First-principles data

| formula | symmetry | case | method | remark | result |
|---|---|---|---|---|---|
| Mo3Si (molybdenum silicide) | Pm-3n, #223 | Mo vacancy hopping, self-diffusion, μ limits set by elemental reference phases or by vacancy formation energy reaching zero, no competing compounds included | RPBE on r2SCAN geometries | the same calculation in r2SCAN missed its lab check; an upper bound; diffusion in real samples may be far faster | Mo-rich activation energy for diffusion via equilibrium vacancies 5.00 eV; Si-rich activation energy for diffusion via equilibrium vacancies 4.60 eV |
| wurtzite AlN | P63mc | Ge on Al's site next to a vacancy of Al, charge +1, spin 3/2, about Cs symmetry, nucleus: N with 3 Al at 1.88 Å, 3.48 Å from the atom with the most spin | r2SCAN on HSE06 geometries | in a test radical the isotropic part was over 25% off the all-electron value | ¹⁴N isotropic hyperfine coupling constant 16.0 MHz; ¹⁴N dipolar HFCC A_dip (A∥ = A_iso + 2A_dip) 11.9 MHz |
| bare β-Si3N4(10-10) | - | surface N atom (bonded to 3 Si; 2.1 Å below the adsorbate-free surface's top heavy atom) beside intact adsorbed acetic acid, coverage 0.76 per nm² | r2SCAN on r2SCAN+rVV10 geometries | at best metastable, as a reacted form is lower; a bond of the surface opens | net Bader charge of the nitrogen atom in the ground state -2.32 e; Bader charge of N with the core hole (hole charge included) -1.73 e |
| amorphous oxide of In and Ga in the atomic ratio 1:1 | - | O atom (bonded to 2 In and 1 Ga; 3.94 Å from the defect) at interstitial H (charge +1; as a hydroxyl; nearest metals Ga at 2.5 Å, In at 2.7 Å, In at 2.7 Å, Ga at 2.8 Å and In at 3.1 Å) | HSE06 on r2SCAN geometries | such values missed their lab check; a learned potential made the glass; the sign means little, as η is near 1 | electric quadrupole coupling constant C_Q of the O-17 nucleus 3.20 MHz |
| HfSiO4 | I4_1/amd, #141 | H_i–Al_Si, charge -1, spin 1/2, about C1 symmetry, nucleus: Si with 4 O at 1.63 to 1.64 Å, 1.95 Å from the atom with the most spin | r2SCAN on HSE06 geometries | this charge is never the stable one | ∫(ρ↑ − ρ↓) dV over the atom's Voronoi cell 0.001 electrons |
| Al(CH3)* on Al/Cu-terminated θ-CuAl2(101) | - | lateral cell area: 1.41 nm² | rev-vdW-DF2 | - | Φ at 10.7 adsorbates per nm² 4.26 eV; adsorbate Bader charge, averaged over the adlayer, at 10.7 adsorbates/nm² 0.32 e |
| TaB2 (tantalum boride) | P6/mmm, #191 | Ag diffusion by exchange with a vacancy, occupying the Ta lattice site, associated with a missing Ta atom | r2SCAN meta-GGA | not checked against measurements; the ideal crystal is unstable in this method | Eb(solute–vacancy), with Eb > 0 for attraction 0.18 eV |
| F-43m phase of GaSb with Cd-for-Ga substitution at 6.25% of the Ga positions (doping level 1.1×10²¹ cm⁻³) | - | periodically repeated neutral impurity, at the pure host's r2SCAN+rVV10 lattice constants, SOC not included | r2SCAN meta-GGA | not checked against measurements | E_VBM − EF of the pure host at equal hole concentration with a homogeneous compensating background charge 0.385 eV |
| reaction HfCpCl3* → HfCpCl2* + Cl* on Hf/N-terminated HfN(100) | - | - | harmonic transition-state theory on optB88-vdW//rev-vdW-DF2 | the same calculation in rev-vdW-DF2 missed its lab check on barriers | log10 k_fwd (s⁻¹) at 200 °C 9.5; log10 k_fwd (s⁻¹) at 300 °C 10.0; log10 k_fwd (s⁻¹) at 400 °C 10.4; log10 kb (s⁻¹ per site, unit coverages) at 300 °C 8.2; log10 of the fraction of gas-phase collisions with the surface that lead to reaction at 300 °C 0.0 |
| amorphous oxide of In and Ga in the atomic ratio 1:2 | - | Ga atom (bonded to 4 O; 2.83 Å from the defect) at interstitial H (charge +1; as a hydroxyl; nearest metals Ga at 2.2 Å, Ga at 2.4 Å, Ga at 2.7 Å, Ga at 2.7 Å and Ga at 2.8 Å) | LAK on r2SCAN geometries | such values missed their lab check; a learned potential made the glass; includes a lasting rearrangement of the glass | nuclear quadrupole coupling constant C_Q of ⁷¹Ga 19.5 MHz |
| gaseous Si(vinyl)Cl | - | name: chloro(vinyl)silicon | binary-encounter-Bethe (BEB) theory on G0W0 levels//ωB97X-D3(BJ) | not checked against measurements | electron ionization (EI) cross-section peak energy 64 eV |
| amorphous Na2Si2O5 | - | reaction Na-O + HF → Na-F + H-O of one molecule with one Na-O bond, mean over 3 typical bonds | r2SCAN+rVV10 | this method missed its lab check on reaction energies; a learned potential made the glass; the search is unsure in glasses with a metal; many such bonds gave no path; at some sites the attacked bond doesn't fully break | reaction energy relative to the gas-phase molecule and the pristine glass (negative = exothermic) -0.97 eV |